First-principles data

ordered BaI0.5Br1.5 [P-4m2, No. 115] / AM05 (remark: doubtful: it includes the strain energy of another functional's geometry) / enthalpy of formation -2.2 eV per atom
BaZn3Ga [I4mm, No. 107] / r2SCAN-L (remark: doubtful: it includes the strain energy of another functional's geometry) / enthalpy of formation -0.3 eV per atom
Ba3Sc4O9 [R-3m, No. 166] / LDA / enthalpy of formation -3.8 eV per atom
Pb3GeSn2 [P3m1, No. 156] / WC / enthalpy of formation 0.2 eV per atom